- Pb2SSe5Zr2 in Pm: GGA-PBE (remark: doubtful: it includes the strain energy of another functional's geometry) mixing energy relative to PbZrS3 and PbZrSe3 in the R3m structure -6.283 meV atom⁻¹